{"formula": "BeIBr", "sg": "Ima2", "xc": "PET-MAD-S 1.6+D3(BJ) (machine-learned potential)", "volume [Å³ per atom]": 30.7}
{"formula": "ordered In0.75Ga0.25Se0.75S0.25", "case": "2D sheet, isotropic in-plane strain of -1.5%", "xc": "HSE06@PBE", "electron affinity [eV]": 3.81}
{"formula": "Ta2ZrC3", "sg": "Immm, no. 71", "xc": "PET-MAD-S 1.6 (machine-learned potential)", "volume [Å³ per atom]": 11.7}
{"formula": "Nb2TaP3", "sg": "Cm, no. 8", "xc": "r2SCAN meta-GGA", "volume [Å³ per atom]": 15.9}